According to r2SCAN+rVV10, the reaction O-W(NtBu)2(NMe2)* + NH3 → O-W(NtBu)2(NH2)* + HNMe2 (co-reactant's ligand exchange; following O-H* + W(NtBu)2(NMe2)2 → O-W(NtBu)2(NMe2)* + HNMe2; the grafted W is bonded to one O of the surface) on α-cristobalite SiO₂(101) surface with 4.9 single silanol groups/nm² (simulation cell of area 1.63 nm²) (remark: not checked against measurements) has a reactant adsorption energy (negative if bound) of -0.71 eV, a net energy change from isolated reactants to isolated products of 0.47 eV, an overall reaction energy at the most favourable site found (isolated reactants → isolated products) of 0.30 eV, a reaction energy ΔEr before product desorption, referenced to the separated reactants of 0.11 eV and a desorption energy of the gas-phase product of 0.36 eV.

According to r2SCAN+rVV10, the reaction SiCl4(g) → SiCl3* + Cl* (dissociative adsorption) at two neighbouring rebonded atoms at a step's foot (bare Si and bare Si) on H-covered Si(001)-(2×1) with rebonded SB step edges, apart from the reacting sites (surface supercell of 4.73 nm²) (remark: not checked against measurements) has an adsorption energy before reaction (negative if bound) of -0.39 eV and an E_rxn (product vs. separated reactants) of -2.70 eV.

At the RPBE//r2SCAN+rVV10 level, the reaction N-H* + SiHCl3 → N-SiHCl2* + HCl (first ligand exchange) on β-Si₃N₄ (0001) surface with NH₂ and NH densities of 6.0 and 6.0 nm⁻², respectively (surface supercell of 1.50 nm²) (remark: not checked against measurements) shows an adsorption energy before reaction (negative if bound) of 0.40 eV.

According to HSE06-D3(BJ)//r2SCAN+rVV10 with a ωB97M-V cluster correction, the etch step (*Ge)Ge(OH)3 + H2O(g) → *GeH + Ge(OH)4(g) (H2O breaking the last Ge-Ge back bond) on H-Ge(111) surface with each top Ge atom singly terminated (in-plane cell area of 1.25 nm²) (remark: not checked against measurements) has a reactant adsorption energy (negative if bound) of -0.47 eV, a net energy change from isolated reactants to isolated products of 0.43 eV, a reaction energy before product desorption (relative to isolated reactants) of 0.12 eV and a desorption energy of the gas-phase product of 0.31 eV.